Calculated properties

Formula  Method  Shortest N–Ir bond length between adsorbate and surface [angstrom]  Shortest Si–Ir bond length between adsorbate and surface [angstrom]  N-Si bond length of the adsorbed species [angstrom]
SiN_ads on iridium (211)  rev-vdW-DF2  1.99  2.38  1.78